Relaxed structures from a DFT study of AlCl3 adsorbed on Al-terminated RuAl(100) precovered with 13.0 F per nm²

They can include metastable forms and reference structures, such as a clean host or a free molecule. Learned potentials proposed many of the starting structures, and made any amorphous part.

A slab (Al49Cl3F14Ru36), relaxed in rev-vdW-DF2 with the first 48 atoms held:
102
Lattice="10.7907 0 0 -4.1503 9.9606 0 0 0 27.5" pbc="T T F"
Al 0 0 6
Al 4.15 0.83 6
Al 8.3 1.66 6
Al 1.66 2.49 6
Al 5.81 3.32 6
Al -0.83 4.15 6
Al 3.32 4.98 6
Al 7.471 5.81 6
Al 0.83 6.64 6
Al 4.98 7.471 6
Al -1.66 8.3 6
Al 2.49 9.131 6
Ru 2.075 0.415 7.496
Ru 6.225 1.245 7.496
Ru -0.415 2.075 7.496
Ru 3.735 2.905 7.496
Ru 7.886 3.735 7.496
Ru 1.245 4.565 7.496
Ru 5.395 5.395 7.496
Ru -1.245 6.225 7.496
Ru 2.905 7.056 7.496
Ru 7.055 7.886 7.496
Ru 0.415 8.716 7.496
Ru 4.565 9.546 7.496
Al 0 0 8.993
Al 4.15 0.83 8.993
Al 8.3 1.66 8.993
Al 1.66 2.49 8.993
Al 5.81 3.32 8.993
Al -0.83 4.15 8.993
Al 3.32 4.98 8.993
Al 7.471 5.81 8.993
Al 0.83 6.64 8.993
Al 4.98 7.471 8.993
Al -1.66 8.3 8.993
Al 2.49 9.131 8.993
Ru 2.075 0.415 10.489
Ru 6.225 1.245 10.489
Ru -0.415 2.075 10.489
Ru 3.735 2.905 10.489
Ru 7.886 3.735 10.489
Ru 1.245 4.565 10.489
Ru 5.395 5.395 10.489
Ru -1.245 6.225 10.489
Ru 2.905 7.056 10.489
Ru 7.055 7.886 10.489
Ru 0.415 8.716 10.489
Ru 4.565 9.546 10.489
Al 5.805 3.319 11.908
Al 7.467 5.813 11.95
Al -1.661 8.306 11.908
Al 0.051 0.014 11.99
Al 4.153 0.828 11.953
Al 8.294 1.708 11.988
Al 1.705 2.46 12.007
Al -0.875 4.181 12.002
Al 3.327 4.928 11.99
Al 0.783 6.628 11.988
Al 5.021 7.443 12.002
Al 2.452 9.156 12.003
Ru 2.893 7.029 13.396
Ru 4.585 9.567 13.396
Ru 6.19 1.331 13.482
Ru -0.407 2.09 13.464
Ru 7.742 3.797 13.547
Ru 1.234 4.552 13.464
Ru 5.433 5.308 13.485
Ru -1.358 6.334 13.547
Ru 7.15 7.885 13.485
Ru 0.323 8.715 13.483
Ru 2.188 0.32 13.557
Ru 3.866 2.837 13.557
Al 1.679 2.477 14.834
Al -0.871 4.177 14.805
Al 4.897 7.526 14.914
Al 2.584 9.068 14.912
Al 10.749 0.06 15.002
Al 8.379 1.628 14.994
Al 3.249 4.995 15.001
Al 0.89 6.58 14.994
Al 4.36 0.691 15.338
Al 7.272 5.943 15.34
Al 5.822 3.318 15.681
Al -1.654 8.291 15.681
F 9.552 0.821 16.231
F 2.086 5.808 16.231
F 3.741 8.296 16.166
F 7.266 2.184 16.305
F 4.379 4.452 16.31
F 5.88 6.871 16.256
F -0.051 7.394 16.306
F -3.255 9.186 16.309
F 1.605 9.721 16.255
F 4.764 2.048 16.51
F 6.886 4.583 16.514
F -2.411 6.821 16.514
F -0.888 9.756 16.51
F -0.85 4.162 16.648
Cl 1.651 2.496 17.219
Al -0.066 3.64 18.178
Cl 9.452 2.309 19.155
Cl 0.672 5.329 19.152

A slab (Al49Cl3F14Ru36), relaxed in rev-vdW-DF2 with the first 48 atoms held:
102
Lattice="10.7907 0 0 -4.1503 9.9606 0 0 0 27.5" pbc="T T F"
Al 0 0 6
Al 4.15 0.83 6
Al 8.3 1.66 6
Al 1.66 2.49 6
Al 5.81 3.32 6
Al -0.83 4.15 6
Al 3.32 4.98 6
Al 7.471 5.81 6
Al 0.83 6.64 6
Al 4.98 7.471 6
Al -1.66 8.3 6
Al 2.49 9.131 6
Ru 2.075 0.415 7.496
Ru 6.225 1.245 7.496
Ru -0.415 2.075 7.496
Ru 3.735 2.905 7.496
Ru 7.886 3.735 7.496
Ru 1.245 4.565 7.496
Ru 5.395 5.395 7.496
Ru -1.245 6.225 7.496
Ru 2.905 7.056 7.496
Ru 7.055 7.886 7.496
Ru 0.415 8.716 7.496
Ru 4.565 9.546 7.496
Al 0 0 8.993
Al 4.15 0.83 8.993
Al 8.3 1.66 8.993
Al 1.66 2.49 8.993
Al 5.81 3.32 8.993
Al -0.83 4.15 8.993
Al 3.32 4.98 8.993
Al 7.471 5.81 8.993
Al 0.83 6.64 8.993
Al 4.98 7.471 8.993
Al -1.66 8.3 8.993
Al 2.49 9.131 8.993
Ru 2.075 0.415 10.489
Ru 6.225 1.245 10.489
Ru -0.415 2.075 10.489
Ru 3.735 2.905 10.489
Ru 7.886 3.735 10.489
Ru 1.245 4.565 10.489
Ru 5.395 5.395 10.489
Ru -1.245 6.225 10.489
Ru 2.905 7.056 10.489
Ru 7.055 7.886 10.489
Ru 0.415 8.716 10.489
Ru 4.565 9.546 10.489
Al -0.856 4.148 11.927
Al 0.822 6.652 11.906
Al 2.512 9.171 11.93
Al 0.017 0.041 11.974
Al 4.18 0.867 12.025
Al 8.297 1.613 11.961
Al 1.689 2.534 12.026
Al 5.781 3.276 12.025
Al 3.289 4.955 12.037
Al 7.473 5.756 11.985
Al 4.942 7.428 11.957
Al -1.623 8.337 12
Ru 1.159 4.62 13.38
Ru 5.39 5.374 13.434
Ru -1.265 6.255 13.381
Ru 7.01 7.89 13.398
Ru 2.097 0.469 13.462
Ru 6.301 1.208 13.523
Ru -0.49 2.115 13.482
Ru 7.977 3.632 13.535
Ru 2.814 7.159 13.491
Ru 0.569 8.634 13.543
Ru 4.619 9.453 13.467
Ru 3.675 2.964 13.884
Al 4.223 0.724 14.865
Al 5.897 3.328 14.901
Al 7.468 5.8 14.928
Al -1.651 8.362 14.944
Al 1.437 2.563 15.029
Al 3.145 5.152 15.025
Al -4.024 9.904 14.969
F -0.19 5.519 15.162
Al 5.039 7.196 15.207
Al 8.501 1.422 15.284
Al 2.811 9.054 15.328
Al -1.267 3.966 15.564
Al 0.873 7.05 15.591
F 4.292 5.817 16.249
F 6.555 6.791 16.199
F -2.822 9.104 16.176
F 7.258 0.586 16.341
F 9.912 0.562 16.303
F 0.277 3.477 16.288
F 1.856 5.729 16.322
F 4.273 8.332 16.339
F 8.504 5.226 16.383
F -0.701 7.593 16.37
F 2.002 1.926 16.631
F 8.694 2.703 16.572
F 1.78 8.252 16.611
Al 3.65 2.702 16.945
Cl 4.328 0.571 17.21
Cl 5.901 3.424 17.151
Cl 3.006 3.84 18.606

A slab (Al49Cl3F14Ru36), relaxed in rev-vdW-DF2 with the first 48 atoms held:
102
Lattice="10.7907 0 0 -4.1503 9.9606 0 0 0 27.5" pbc="T T F"
Al 0 0 6
Al 4.15 0.83 6
Al 8.3 1.66 6
Al 1.66 2.49 6
Al 5.81 3.32 6
Al -0.83 4.15 6
Al 3.32 4.98 6
Al 7.471 5.81 6
Al 0.83 6.64 6
Al 4.98 7.471 6
Al -1.66 8.3 6
Al 2.49 9.131 6
Ru 2.075 0.415 7.496
Ru 6.225 1.245 7.496
Ru -0.415 2.075 7.496
Ru 3.735 2.905 7.496
Ru 7.886 3.735 7.496
Ru 1.245 4.565 7.496
Ru 5.395 5.395 7.496
Ru -1.245 6.225 7.496
Ru 2.905 7.056 7.496
Ru 7.055 7.886 7.496
Ru 0.415 8.716 7.496
Ru 4.565 9.546 7.496
Al 0 0 8.993
Al 4.15 0.83 8.993
Al 8.3 1.66 8.993
Al 1.66 2.49 8.993
Al 5.81 3.32 8.993
Al -0.83 4.15 8.993
Al 3.32 4.98 8.993
Al 7.471 5.81 8.993
Al 0.83 6.64 8.993
Al 4.98 7.471 8.993
Al -1.66 8.3 8.993
Al 2.49 9.131 8.993
Ru 2.075 0.415 10.489
Ru 6.225 1.245 10.489
Ru -0.415 2.075 10.489
Ru 3.735 2.905 10.489
Ru 7.886 3.735 10.489
Ru 1.245 4.565 10.489
Ru 5.395 5.395 10.489
Ru -1.245 6.225 10.489
Ru 2.905 7.056 10.489
Ru 7.055 7.886 10.489
Ru 0.415 8.716 10.489
Ru 4.565 9.546 10.489
Al 10.771 0.006 11.94
Al 5.82 3.307 11.905
Al 3.307 4.996 11.94
Al -1.644 8.296 11.905
Al 4.116 0.853 12.029
Al 8.312 1.673 11.971
Al 1.693 2.468 12.006
Al -0.835 4.154 12.017
Al 7.466 5.813 11.995
Al 0.823 6.625 11.971
Al 5.021 7.444 12.021
Al 2.457 9.153 12
Ru 2.894 7.05 13.445
Ru 4.565 9.559 13.445
Ru 1.991 0.271 13.54
Ru 6.222 1.327 13.474
Ru -0.391 2.026 13.492
Ru 3.836 3.038 13.54
Ru 7.808 3.716 13.5
Ru 1.3 4.562 13.492
Ru 5.367 5.262 13.484
Ru -1.257 6.305 13.499
Ru 7.168 7.964 13.484
Ru 0.338 8.687 13.474
Al 1.693 2.468 14.844
Al -0.837 4.155 14.79
Al 2.474 9.141 14.841
Al 4.978 7.472 14.929
Al 4.157 0.825 15
Al 8.342 1.639 15.033
Al 7.454 5.822 15.013
Al 0.866 6.61 15.032
Al 3.346 5.195 15.315
Al 6.453 9.855 15.315
Al 5.831 3.264 15.685
Al -1.599 8.303 15.685
F 9.601 1.085 16.304
F 4.964 1.771 16.348
F 1.861 5.66 16.303
F 4.245 6.5 16.27
F 5.595 8.521 16.27
F -0.554 9.678 16.348
F 7.344 2.369 16.368
F 4.274 4.063 16.405
F 6.707 4.774 16.351
F -2.657 6.914 16.351
F -0.192 7.25 16.367
F -2.935 9.434 16.404
F 2.472 9.141 16.524
F -0.828 4.151 16.64
Cl 1.667 2.486 17.221
Al -0.056 3.639 18.185
Cl 9.475 2.321 19.198
Cl 0.679 5.308 19.195

A slab (Al49Cl3F14Ru36), relaxed in rev-vdW-DF2 with the first 48 atoms held:
102
Lattice="10.7907 0 0 -4.1503 9.9606 0 0 0 27.5" pbc="T T F"
Al 0 0 6
Al 4.15 0.83 6
Al 8.3 1.66 6
Al 1.66 2.49 6
Al 5.81 3.32 6
Al -0.83 4.15 6
Al 3.32 4.98 6
Al 7.471 5.81 6
Al 0.83 6.64 6
Al 4.98 7.471 6
Al -1.66 8.3 6
Al 2.49 9.131 6
Ru 2.075 0.415 7.496
Ru 6.225 1.245 7.496
Ru -0.415 2.075 7.496
Ru 3.735 2.905 7.496
Ru 7.886 3.735 7.496
Ru 1.245 4.565 7.496
Ru 5.395 5.395 7.496
Ru -1.245 6.225 7.496
Ru 2.905 7.056 7.496
Ru 7.055 7.886 7.496
Ru 0.415 8.716 7.496
Ru 4.565 9.546 7.496
Al 0 0 8.993
Al 4.15 0.83 8.993
Al 8.3 1.66 8.993
Al 1.66 2.49 8.993
Al 5.81 3.32 8.993
Al -0.83 4.15 8.993
Al 3.32 4.98 8.993
Al 7.471 5.81 8.993
Al 0.83 6.64 8.993
Al 4.98 7.471 8.993
Al -1.66 8.3 8.993
Al 2.49 9.131 8.993
Ru 2.075 0.415 10.489
Ru 6.225 1.245 10.489
Ru -0.415 2.075 10.489
Ru 3.735 2.905 10.489
Ru 7.886 3.735 10.489
Ru 1.245 4.565 10.489
Ru 5.395 5.395 10.489
Ru -1.245 6.225 10.489
Ru 2.905 7.056 10.489
Ru 7.055 7.886 10.489
Ru 0.415 8.716 10.489
Ru 4.565 9.546 10.489
Al 5.789 3.311 11.906
Al 7.457 5.831 11.905
Al -1.649 8.325 11.94
Al 0.024 0.004 11.989
Al 4.155 0.805 11.987
Al 8.3 1.725 11.993
Al 1.679 2.457 12.007
Al -0.86 4.149 11.995
Al 3.367 4.953 11.997
Al 0.784 6.598 11.962
Al 5.001 7.454 12.039
Al 2.496 9.161 11.975
Ru 6.202 1.308 13.444
Ru 1.276 4.552 13.435
Ru 2.832 7.044 13.422
Ru 2.154 0.375 13.514
Ru -0.441 2.08 13.531
Ru 3.828 2.86 13.543
Ru 7.71 3.885 13.542
Ru 5.508 5.286 13.55
Ru -1.342 6.291 13.47
Ru 7.158 7.853 13.511
Ru 0.44 8.634 13.453
Ru 4.558 9.602 13.453
Al -0.875 4.144 14.81
Al -4.12 9.933 14.833
Al 1.64 2.493 14.886
Al 8.317 1.693 15.04
Al 3.288 5.026 15.014
Al 4.846 7.575 14.951
Al 2.543 9.103 14.957
Al 4.259 0.717 15.249
Al 0.759 6.274 15.253
Al -1.456 8.229 15.306
Al 7.201 6.164 15.486
Al 5.662 3.51 15.711
F 6.987 2.354 16.155
F 3.618 8.299 16.206
F 1.502 9.833 16.225
F -0.333 5.022 16.259
F 2.18 5.836 16.3
F 0.053 7.542 16.277
F -1.105 9.742 16.309
F 4.566 2.119 16.378
F 5.81 7.04 16.373
F 4.325 4.54 16.454
F 6.877 4.746 16.538
F -2.429 7.172 16.474
F 8.902 1.007 16.649
F -3.902 9.954 16.592
Cl 1.546 2.475 17.143
Al -0.509 1.263 17.848
Cl 9.433 3.132 18.478
Cl 6.387 9.925 19.475

A slab (Al49Cl3F14Ru36), relaxed in rev-vdW-DF2 with the first 48 atoms held:
102
Lattice="10.7907 0 0 -4.1503 9.9606 0 0 0 27.5" pbc="T T F"
Al 0 0 6
Al 4.15 0.83 6
Al 8.3 1.66 6
Al 1.66 2.49 6
Al 5.81 3.32 6
Al -0.83 4.15 6
Al 3.32 4.98 6
Al 7.471 5.81 6
Al 0.83 6.64 6
Al 4.98 7.471 6
Al -1.66 8.3 6
Al 2.49 9.131 6
Ru 2.075 0.415 7.496
Ru 6.225 1.245 7.496
Ru -0.415 2.075 7.496
Ru 3.735 2.905 7.496
Ru 7.886 3.735 7.496
Ru 1.245 4.565 7.496
Ru 5.395 5.395 7.496
Ru -1.245 6.225 7.496
Ru 2.905 7.056 7.496
Ru 7.055 7.886 7.496
Ru 0.415 8.716 7.496
Ru 4.565 9.546 7.496
Al 0 0 8.993
Al 4.15 0.83 8.993
Al 8.3 1.66 8.993
Al 1.66 2.49 8.993
Al 5.81 3.32 8.993
Al -0.83 4.15 8.993
Al 3.32 4.98 8.993
Al 7.471 5.81 8.993
Al 0.83 6.64 8.993
Al 4.98 7.471 8.993
Al -1.66 8.3 8.993
Al 2.49 9.131 8.993
Ru 2.075 0.415 10.489
Ru 6.225 1.245 10.489
Ru -0.415 2.075 10.489
Ru 3.735 2.905 10.489
Ru 7.886 3.735 10.489
Ru 1.245 4.565 10.489
Ru 5.395 5.395 10.489
Ru -1.245 6.225 10.489
Ru 2.905 7.056 10.489
Ru 7.055 7.886 10.489
Ru 0.415 8.716 10.489
Ru 4.565 9.546 10.489
Al 4.149 0.834 11.945
Al 1.653 2.476 11.939
Al 7.467 5.81 11.945
Al 4.991 7.482 11.939
Al 8.305 1.657 11.979
Al 5.766 3.35 12.015
Al -0.823 4.159 11.954
Al 3.305 4.99 12.008
Al 0.83 6.641 12.022
Al -1.651 8.294 12.012
Al 2.485 9.121 11.954
Al -4.103 9.929 12.022
Ru 6.21 1.23 13.422
Ru -0.395 2.092 13.434
Ru 7.893 3.755 13.422
Ru 4.557 9.52 13.434
Ru 2.158 0.465 13.523
Ru 3.647 2.859 13.493
Ru 1.207 4.48 13.511
Ru 5.404 5.495 13.493
Ru -1.299 6.157 13.516
Ru 2.969 7.123 13.511
Ru 7.042 7.79 13.523
Ru 0.458 8.791 13.516
Al 0.84 6.634 14.798
Al 8.3 1.66 14.929
Al 5.771 3.346 14.93
Al 3.321 4.979 14.887
Al -1.658 8.299 14.853
Al -4.127 9.945 14.944
Al 4.231 0.993 15.311
Al 1.566 2.352 15.35
Al -0.893 4.04 15.252
Al 7.35 5.673 15.311
Al 5.072 7.61 15.35
Al 2.567 9.231 15.253
F 7.586 0.599 16.233
F 5.282 2.2 16.25
F 9.004 2.728 16.233
F 6.641 4.239 16.25
F 0.533 1.116 16.28
F 0.617 3.658 16.302
F -1.857 5.302 16.261
F 3.501 7.983 16.301
F 5.815 9.039 16.28
F 1.032 9.635 16.262
F 2.909 1.676 16.424
F 6.212 6.631 16.425
F 3.374 4.944 16.572
F 0.79 6.668 16.632
Cl -1.702 8.327 17.226
Al 0.036 7.168 18.183
Cl -0.703 5.49 19.177
Cl 1.297 8.495 19.18

A slab (Al49Cl3F14Ru36), relaxed in rev-vdW-DF2 with the first 48 atoms held:
102
Lattice="10.7907 0 0 -4.1503 9.9606 0 0 0 27.5" pbc="T T F"
Al 0 0 6
Al 4.15 0.83 6
Al 8.3 1.66 6
Al 1.66 2.49 6
Al 5.81 3.32 6
Al -0.83 4.15 6
Al 3.32 4.98 6
Al 7.471 5.81 6
Al 0.83 6.64 6
Al 4.98 7.471 6
Al -1.66 8.3 6
Al 2.49 9.131 6
Ru 2.075 0.415 7.496
Ru 6.225 1.245 7.496
Ru -0.415 2.075 7.496
Ru 3.735 2.905 7.496
Ru 7.886 3.735 7.496
Ru 1.245 4.565 7.496
Ru 5.395 5.395 7.496
Ru -1.245 6.225 7.496
Ru 2.905 7.056 7.496
Ru 7.055 7.886 7.496
Ru 0.415 8.716 7.496
Ru 4.565 9.546 7.496
Al 0 0 8.993
Al 4.15 0.83 8.993
Al 8.3 1.66 8.993
Al 1.66 2.49 8.993
Al 5.81 3.32 8.993
Al -0.83 4.15 8.993
Al 3.32 4.98 8.993
Al 7.471 5.81 8.993
Al 0.83 6.64 8.993
Al 4.98 7.471 8.993
Al -1.66 8.3 8.993
Al 2.49 9.131 8.993
Ru 2.075 0.415 10.489
Ru 6.225 1.245 10.489
Ru -0.415 2.075 10.489
Ru 3.735 2.905 10.489
Ru 7.886 3.735 10.489
Ru 1.245 4.565 10.489
Ru 5.395 5.395 10.489
Ru -1.245 6.225 10.489
Ru 2.905 7.056 10.489
Ru 7.055 7.886 10.489
Ru 0.415 8.716 10.489
Ru 4.565 9.546 10.489
Al -0.828 4.139 11.9
Al 2.502 9.137 11.907
Al 10.765 0.021 12.011
Al 4.129 0.83 11.965
Al 8.299 1.653 12.007
Al 1.666 2.48 11.975
Al 5.844 3.298 12.001
Al 3.285 5.005 12.007
Al 7.461 5.829 11.965
Al 0.828 6.645 11.988
Al 4.991 7.467 11.971
Al -1.63 8.281 12.016
Ru 2.075 0.417 13.495
Ru 6.201 1.137 13.488
Ru -0.414 2.165 13.497
Ru 3.74 2.906 13.453
Ru 7.977 3.791 13.472
Ru 1.135 4.533 13.491
Ru 5.399 5.395 13.461
Ru -1.238 6.098 13.487
Ru 2.895 7.167 13.484
Ru 7.049 7.89 13.485
Ru 0.529 8.757 13.498
Ru 4.493 9.5 13.507
Al 5.828 3.312 14.848
Al 3.298 4.997 14.84
Al -1.632 8.279 14.846
Al -0.006 0.014 14.884
Al 8.258 1.655 15.019
Al 4.066 0.889 15.102
Al 1.746 2.47 15.073
Al 7.402 5.871 15.095
Al 0.829 6.642 15.082
Al 5.047 7.392 15.086
Al 2.469 9.147 15.744
Al -0.815 4.167 15.751
F 2.951 1.764 16.283
F 8.987 2.733 16.294
F 8.478 5.146 16.348
F 6.205 6.6 16.291
F 3.965 8.14 16.321
F 5.135 0.178 16.37
F 7.596 0.601 16.373
F 0.65 3.138 16.35
F 0.141 5.578 16.403
F 1.528 7.715 16.388
F 5.98 3.223 16.516
F 3.154 5.106 16.509
F -1.567 8.066 16.511
F -0.033 0.09 16.656
Al 0.082 0.071 18.588
Cl 2.151 0.28 18.922
Cl 5.847 8.162 19.015
Cl 9.701 1.756 19.101

A slab (Al48F14Ru36), relaxed in rev-vdW-DF2 with the first 48 atoms held:
98
Lattice="10.7907 0 0 -4.1503 9.9606 0 0 0 27.5" pbc="T T F"
Al 0 0 6
Al 4.15 0.83 6
Al 8.3 1.66 6
Al 1.66 2.49 6
Al 5.81 3.32 6
Al -0.83 4.15 6
Al 3.32 4.98 6
Al 7.471 5.81 6
Al 0.83 6.64 6
Al 4.98 7.471 6
Al -1.66 8.3 6
Al 2.49 9.131 6
Ru 2.075 0.415 7.496
Ru 6.225 1.245 7.496
Ru -0.415 2.075 7.496
Ru 3.735 2.905 7.496
Ru 7.886 3.735 7.496
Ru 1.245 4.565 7.496
Ru 5.395 5.395 7.496
Ru -1.245 6.225 7.496
Ru 2.905 7.056 7.496
Ru 7.055 7.886 7.496
Ru 0.415 8.716 7.496
Ru 4.565 9.546 7.496
Al 0 0 8.993
Al 4.15 0.83 8.993
Al 8.3 1.66 8.993
Al 1.66 2.49 8.993
Al 5.81 3.32 8.993
Al -0.83 4.15 8.993
Al 3.32 4.98 8.993
Al 7.471 5.81 8.993
Al 0.83 6.64 8.993
Al 4.98 7.471 8.993
Al -1.66 8.3 8.993
Al 2.49 9.131 8.993
Ru 2.075 0.415 10.489
Ru 6.225 1.245 10.489
Ru -0.415 2.075 10.489
Ru 3.735 2.905 10.489
Ru 7.886 3.735 10.489
Ru 1.245 4.565 10.489
Ru 5.395 5.395 10.489
Ru -1.245 6.225 10.489
Ru 2.905 7.056 10.489
Ru 7.055 7.886 10.489
Ru 0.415 8.716 10.489
Ru 4.565 9.546 10.489
Al 5.807 3.312 11.902
Al 7.462 5.816 11.938
Al -1.654 8.307 11.902
Al 0.042 0.006 11.989
Al 4.152 0.829 11.968
Al 8.294 1.706 11.983
Al 1.705 2.46 11.98
Al -0.883 4.186 12.015
Al 3.331 4.939 11.989
Al 0.785 6.628 11.983
Al 5.022 7.443 12.016
Al 2.457 9.152 12.003
Ru 2.886 7.03 13.41
Ru 4.581 9.572 13.411
Ru 6.207 1.321 13.481
Ru -0.419 2.091 13.454
Ru 7.731 3.807 13.542
Ru 1.229 4.562 13.454
Ru 5.449 5.291 13.5
Ru -1.371 6.34 13.543
Ru 7.172 7.876 13.5
Ru 0.338 8.703 13.481
Ru 2.168 0.296 13.551
Ru 3.881 2.865 13.551
Al 1.7 2.464 14.682
Al -0.868 4.175 14.871
Al 4.89 7.531 14.92
Al 2.578 9.072 14.922
Al 10.728 0.067 15.018
Al 8.378 1.653 15.015
Al 3.234 5.013 15.018
Al 0.866 6.571 15.015
Al 4.342 0.703 15.313
Al 7.261 5.95 15.384
Al 5.786 3.332 15.689
Al -1.68 8.318 15.689
F 9.544 0.859 16.249
F 2.048 5.8 16.248
F 3.727 8.305 16.18
F 1.584 9.735 16.25
F 7.223 2.19 16.297
F 4.339 4.46 16.338
F 5.861 6.884 16.276
F -0.074 7.432 16.297
F -3.278 9.22 16.337
F 4.721 2.058 16.5
F 6.849 4.587 16.528
F -2.429 6.854 16.528
F -0.914 9.792 16.5
F -0.848 4.16 16.558
